First-principles data

We ran r2SCAN+rVV10 on an isolated Mo adatom on Al(111) with 25% Ag in the top layer (remark: the adatom is metastable, as it's lower once it enters or rearranges the surface; functionals disagree on its spin; the added element's arrangement is assumed) and found that its distance to the nearest Al atom (at its lowest site) is 2.56 Å, its height above the clean surface's outermost atom (at its lowest site) is 1.85 Å and its magnitude of its Hirshfeld spin moment (at its lowest site) is 3.23 μB.